The reaction GeCl4(g) → GeCl3* + Cl* (dissociative adsorption) at the two atoms of one dimer (bare Ge and bare Ge) on otherwise H-terminated Ge(001)-(2×1) (2.56 nm² surface cell) was studied in RPBE//r²SCAN+rVV10 (remark: not checked against measurements), where its adsorption energy before reaction (negative if bound) equals 0.29 eV and its reaction energy (from the separated reactants to the product) equals -1.34 eV.

Within ωB97M-V//r²SCAN+rVV10, the reaction O-H* + SiH2Cl2 → O-SiH2Cl* + HCl (first ligand exchange) on hydroxylated anatase TiO₂(001) with 4.7 terminal OH/nm² (1.28 nm² surface cell) (remark: not checked against measurements; a more strongly bound state lies off this path) is found to have an adsorption energy before reaction (negative if bound) of -0.46 eV.

The reaction O-Zr(C5H5)(NMe2)2* + NH3 → O-Zr(NH2)(NMe2)2* + CpH (co-reactant's ligand exchange; following O-H* + ZrCp(NMe2)3 → O-Zr(C5H5)(NMe2)2* + HNMe2; the grafted Zr is bonded to one O of the surface) on α-cristobalite SiO₂(101) slab with 4.9 single Si–OH groups per square nanometer of surface (1.63 nm² supercell) was studied in rev-vdW-DF2//r²SCAN+rVV10 (remark: not checked against measurements), where its adsorption energy before reaction (negative if bound) equals -0.64 eV, its reaction energy (from the separated reactants to the separated products) equals 1.03 eV, its reaction energy (from the separated reactants to the separated products, at the best site found) equals 1.00 eV, its reaction energy (from the separated reactants to the adsorbed products, before desorption) equals 0.52 eV and its desorption energy of the gaseous product equals 0.50 eV.

Within HSE06-D3(BJ)//r²SCAN+rVV10 with a ωB97M-V cluster correction, the reaction N-H* + VCl4 → N-VCl3* + HCl (first ligand exchange) on (0001) surface of β-Si₃N₄ covered by 6.0 NH₂ and 6.0 NH per nm² (1.50 nm² surface cell) (remark: not checked against measurements) is found to have an adsorption energy before reaction (negative if bound) of -1.13 eV.